Calculated properties

* gadolinium manganese silicide (GdMn₂Si₂) (I4/mmm): r²SCAN E_f -0.58 eV atom⁻¹
* magnesium cadmium selenide (MgCd₂Se₃) (Imm2): r²SCAN E_f -0.99 eV atom⁻¹
* H₂HgNBr (Pmma): MACE-MPA-0+D3(BJ) (machine-learned potential) E_f -0.47 eV atom⁻¹
* rhodium silver fluoride (RhAg₂F₈) (C2/m): r²SCAN (remark: doubtful: it includes the strain energy of another functional's geometry) E_f -1.47 eV atom⁻¹
* molybdenum tin sulfide (MoSn₄S₁₀) (C2/m), freestanding sheet, layer count 1: r²SCAN+rVV10 E_f -0.52 eV atom⁻¹
* Co3Ni5 (Cmmm): PBEsol E_f 0.01 eV atom⁻¹
* Ge₃Si₂C (I4̄m2): HSE06 (remark: doubtful: it includes the strain energy of another functional's geometry) E_f 0.41 eV atom⁻¹
* ordered Hf₀.₅Zr₁.₅Fe₂Cu (P1): LDA (remark: doubtful: it includes the strain energy of another functional's geometry) E_f -0.14 eV atom⁻¹